We ran r2SCAN on diffusion of interstitial Zn in fluorite calcium fluoride (path: the lowest for long-range travel, charge +2) (remark: a rival form or path lies close; not checked against measurements) and found that its migration barrier at a hydrostatic volume change of -1.5% is 2.177 eV, its migration barrier at a hydrostatic volume change of +1.5% is 1.978 eV, its migration barrier at -2% biaxial strain in the (001) plane in the most favourable orientation is 2.199 eV, its migration barrier at +2% biaxial strain in the (001) plane in the most favourable orientation is 1.832 eV, its migration barrier at -1% strain under uniaxial stress along [110] in the most favourable orientation is 2.062 eV and its migration barrier at +1% strain under uniaxial stress along [110] in the most favourable orientation is 2.022 eV.
We ran r2SCAN on diffusion of interstitial Al in cubic boron arsenide in F4̄3m (path: the lowest for long-range travel, charge +3) (remark: not checked against measurements) and found that its migration barrier at a hydrostatic volume change of -1.5% is 2.172 eV, its migration barrier at a hydrostatic volume change of +1.5% is 2.055 eV, its migration barrier at -2% biaxial strain in the (001) plane in the most favourable orientation is 2.225 eV, its migration barrier at +2% biaxial strain in the (001) plane in the most favourable orientation is 1.985 eV, its migration barrier at -1% strain under uniaxial stress along [110] in the most favourable orientation is 2.110 eV and its migration barrier at +1% strain under uniaxial stress along [110] in the most favourable orientation is 2.054 eV.
We ran RPBE on the Mo–vacancy pair moving on the Ni sublattice in fcc nickel (path: the lowest for long-range travel) (remark: a rival form or path lies close; this method missed its lab check) and found that its migration barrier at a hydrostatic volume change of -1.5% is 1.075 eV, its migration barrier at a hydrostatic volume change of +1.5% is 1.089 eV, its migration barrier at -2% biaxial strain in the (111) plane in the most favourable orientation is 1.006 eV, its migration barrier at +2% biaxial strain in the (111) plane in the most favourable orientation is 1.032 eV, its migration barrier at -1% strain under uniaxial stress along [100] in the most favourable orientation is 1.042 eV and its migration barrier at +1% strain under uniaxial stress along [100] in the most favourable orientation is 1.012 eV.
When Zn migration by the interstitial mechanism in anatase TiO2 in I41/amd (path: the lowest for long-range travel, charge +2) is calculated with r2SCAN (remark: not checked against measurements), the migration barrier at a hydrostatic volume change of -1.5% is 0.685 eV, the migration barrier at a hydrostatic volume change of +1.5% is 0.608 eV, the migration barrier at -2% biaxial strain in the (001) plane is 0.518 eV, the migration barrier at +2% biaxial strain in the (001) plane is 0.759 eV, the migration barrier at -1% strain under uniaxial stress along [100] in the most favourable orientation is 0.581 eV and the migration barrier at +1% strain under uniaxial stress along [100] in the most favourable orientation is 0.634 eV.
When diffusion of interstitial Ga in rhombohedral perovskite lanthanum aluminate (path: the lowest for long-range travel, charge +1) is calculated with r2SCAN (remark: rough, as the host's stress is far from linear; a rival form or path lies close; not checked against measurements), the migration barrier at a hydrostatic volume change of -1.5% is 1.141 eV, the migration barrier at a hydrostatic volume change of +1.5% is 0.953 eV and the migration barrier at +2% biaxial strain in the (001) plane is 0.648 eV.